Q: What does WC give for the Li_Ti defect (6-fold site) in Ti3C2Si [No. 194] (16.7% Li-doped)?
A: The DOS near E_F (about ±0.4 eV) is 0.335 states/eV per atom.

Q: What does DFT (PBEsol) give for MgAgInS3 [No. 8]?
A: The effective mass of electrons is 0.15 m_e.

Q: What does DFT (r2SCAN) give for the Au_Cu defect in alpha-copper indium diselenide (substitution level 1/8)?
A: The unit-cell parameter a is 5.835 Å, the c lattice constant is 11.72 Å, the avg. dopant–NN distance (4 neighbors) is 2.595 Å and the change in cell volume per atom is 1.489 %.

Task: estimate the DFT (PBEsol) result for Cu4GaTe5 [No. 160].
Answer: E_form -0.06 eV per atom

Task: estimate the Hartree-Fock result for Y3GaSe4S2 [No. 1] (remark: doubtful: it includes the strain energy of another functional's geometry).
Answer: mixing enthalpy with respect to Cmc21 Y3GaS6 and Cmc21 Y3GaSe6 7.089 meV/atom

Task: estimate the DFT (r2SCAN) result for Sc substituting for Hf in HfTi5C3 [C2/m] (1 in 4).
Answer: substitutional energy 0.45 eV

Task: estimate the DFT (r2SCAN) result for the Cu_Mn defect in MnPtNi2N [No. 123] (substitution level 1/8).
Answer: DOS near E_F (about ±0.4 eV) 0.736 states/eV per atom, spin polarisation of the electronic states near the Fermi level -22.62 %, M_tot per cell 2.425 Bohr magnetons and largest on-site spin moment 3.301 Bohr magnetons

Q: What does hybrid DFT (HSE06) give for the (110) surface of Ra2SrPtO6 [Fm-3m] (9.1 Å film)?
A: The calculated E_gap is 0.00 eV.

Q: What does PET-MAD-S 1.6 (machine-learned potential) give for Al2B6P2Sb5As [No. 8]?
A: The Hill shear modulus is 59.74 GPa, the isotropic Young's modulus in the Voigt–Reuss–Hill (VRH) scheme is 146.7 GPa, the frequency of the highest optical mode at Γ in the computed cell is 663.7 1/cm, the ν_H is 0.228, the empirical-model Hv is 9.021 GPa and the polycrystalline P-wave velocity is 5.857 km s⁻¹.

Q: What does vdW-DF-C09 give for the (010) facet of ZrMnGe [No. 62] (7.4-Å-thick slab) (remark: doubtful: it includes the strain energy of another functional's geometry)?
A: The γ_surf is 2.46 J/m².

Task: estimate the r2SCAN+rVV10 result for a neutral Ca vacancy in Sr2CaMoN4 [Pmn21] (32-atom cell, from the pure elements) (remark: doubtful: it includes the strain energy of another functional's geometry).
Answer: defect formation enthalpy ΔH_f 6.18 eV

Task: estimate the DFT (PBEsol) result for GaAlPAs [No. 8] (remark: doubtful).
Answer: static ε_r 12.5